DFT results

Crystal	Theory	Ideal work of separation [J m⁻²]	Shortest distance across the interface [Å]	Contact potential difference Φ(ZrRh3) − Φ(W) [eV]
film of ZrRh3 (110) on α-W (110)	r²SCAN+rVV10	5.27	2.51	-0.534